Crystal	Symmetry	Case	Theory	Remark	Result
non-crystalline ZrF4	-	reaction Zr* + 4 F* + pyridine(g) → Zr vacancy + ZrF4(py)(g) (py = pyridine) at a top Zr atom (originally bonded to 6 F), in-plane supercell area: 1.39 nm2	ωB97M-V//r2SCAN+rVV10	not checked against measurements; one site of one small amorphous model	energy change of the overall reaction per etched atom 1.85 eV
(001) face of bare monoclinic HfO2	-	ordered monolayer of the carboxylic acid C7HF5O2 (R-COOH → RCOO* + H*, R = pentafluorophenyl, H* on a surface anion), molecular coverage 2.53 nm⁻², 2 per periodic cell	rev-vdW-DF2	includes a rearrangement of the surface	average number of bonds anchoring the adsorbate to the surface 2 per molecule; average O(molecule)–Hf(surface) bond distance 2.18 Å
TaAl3	I4/mmm	D0₂₂-type, tensile strain along [101] with all other stress components relaxed	r2SCAN meta-GGA	-	lateral strain ε_lat normal to the plane containing the load axis and [010] at 1% longitudinal tensile strain -0.1 %; lateral strain ε_lat normal to the plane containing the load axis and [010] at 2.5% longitudinal tensile strain -0.3 %; lateral strain ε_lat normal to the plane containing the load axis and [010] at 5% longitudinal tensile strain -0.5 %; lateral strain ε_lat normal to the plane containing the load axis and [010] at 7.5% longitudinal tensile strain -0.7 %; lateral strain ε_lat normal to the plane containing the load axis and [010] at 10% longitudinal tensile strain -0.8 %; lateral strain ε_lat normal to the plane containing the load axis and [010] at 12.5% longitudinal tensile strain -0.9 %
Pb-doped β-Ga2O3 (C2/m, 1.67% of Ga sites substituted, 6.3×10²⁰ cm⁻³)	-	ordered neutral dopants, site CN = 6 (O neighbors), undoped-host lattice (r2SCAN), site sym. m, w/o SOC	LAK on r2SCAN geometries	not checked against measurements	calculated host Eg without dopants 3.245 eV